DFT results

- aqueous oxidation of the Ge-Si bond of GeH-Si at a corner of a ten-atom cage cut from silicon and capped with H, as on a (111) face, with Si elsewhere (a cluster model of SiGe) by peracetic acid, 3 further explicit waters, etchant at 1 mol/L, multistep oxidation: ωB97M-V/SMD//B3LYP-D4 (remark: this method missed its lab check; ωB97M-V's barriers for Ge and SiGe are far above those from measured etch rates) gas-phase electronic energy component of the Gibbs free energy of activation at 25 °C 104.5 kJ/mol, solvation part of ΔG_act (continuum model, T = 25 °C) -41.1 kJ/mol, ΔZPE‡ at 25 °C -2.4 kJ/mol, thermal correction to ΔH‡ at 25 °C (ZPE not included) 0.5 kJ/mol, entropy term (-TΔS) of the free energy barrier at 25 °C 53.8 kJ/mol
- cluster of 6 Al atoms on the clean Ta termination of θ-TaN(0001), lowest form found, unreacted with the surface: RPBE (remark: the same calculation in r2SCAN+rVV10 missed its lab check) average adatom–adatom binding energy per atom of the cluster, isolated-adatom reference (positive = attractive) 0.54 eV, formation energy per atom relative to the bulk metal -0.84 eV, E_b = (E_slab + n E_atom − E_cluster/slab)/n 4.00 eV, E_3 + E_3 − E_N (adsorbed clusters, N the total number of atoms) 1.27 eV
- reaction Ti(N(CH3)2)3(NH3)(Cp)* → Ti(HN(CH3)2)(N(CH3)2)2(NH2)(Cp)* on N/Ti-terminated TiN(100): r²SCAN+rVV10//rev-vdW-DF2 (remark: this method puts whole depositions too far uphill) energy of reaction with all species adsorbed separately 0.03 eV
- the aqueous cleavage of the Si-Sn bond of Si(OH)3-SnH3 (a cluster model of SiGeSn) by HF, 3 further explicit waters, etchant at 1 mol/L, associative path: PBE0-D3(BJ)/SMD//B3LYP-D4 (remark: this method missed its lab check) Gibbs free energy of the reactant complex relative to the separated reactants at 25 °C 15.4 kJ/mol, Gibbs energy of activation for TS1 measured from the separated reactants (Si-F formation and H transfer, 25 °C) 55.1 kJ/mol, relative free energy ΔG of the adduct IM1 at 25 °C (separated reactants taken as zero) 36.1 kJ/mol, G(TS2) − G(separated reactants) for the Si–Sn bond-breaking step at 25 °C 39.6 kJ/mol, Gibbs free energy of the second intermediate (bond cleaved, new group on the central atom) relative to the separated reactants at 25 °C 1.3 kJ/mol, relative Gibbs energy of the third transition state (hydrogen transfer, 25 °C, separated reactants = 0) 7.6 kJ/mol
- abstraction reaction MoBr4 + CH3 → MoBr3 + CH3Br in the gas phase: CCSD(T)//ωB97X-D3(BJ) (remark: the same calculation in ωB97M-V missed its lab check on transition metals' reaction enthalpies) enthalpy of reaction at 298 K -16.7 kJ/mol
- bare Ru(0001), band of the umbrella of CH3 bonded to C (one mode per cell) at the reacting site after the step EtSH → SEt* + H* (EtSH dissociates at a bond to H), 1.0 nm² cell: DFT-PBEsol (remark: not checked against measurements; the product may have lower forms) absolute IR intensity A per cell (E-field perpendicular to the surface) 0.0 km/mol
- gaseous Ru(OH)3, name: trihydroxoruthenium: ωB97M-V//ωB97X-D3(BJ) (remark: not checked against measurements) vertical ionization energy 8.93 eV, adiabatic ionisation energy 8.60 eV, electron affinity (vertical) 1.16 eV
- m-HfO2, interstitial Ta atom, net spin 1 μB at charge -2 and 0 μB at charge -3: DFT (r2SCAN) (remark: one charge is never the lowest (negative U); one charge would lose its carrier to a band) configuration coordinate displacement ΔQ for the -2/-3 transition 5.63 amu^½ Å, largest atom displacement on changing charge state, -2/-3 0.33 Å